{"compound": "amorphous InGaZnO4 (cooled at 3 K/ps)", "system": "O atom (bonded to 1 In and 3 Zn; 3.50 Å from the defect) at interstitial H (charge +1; as a hydroxyl; nearest metals Zn at 2.4 Å, Zn at 2.4 Å, In at 2.5 Å, Ga at 2.6 Å and Ga at 2.9 Å)", "method": "HSE06 on r²SCAN geometries", "remark": "such values missed their lab check; a learned potential made the glass; includes a lasting rearrangement of the glass; the sign means little, as η is near 1", "quadrupole coupling C_Q of ¹⁷O [MHz]": -2.33}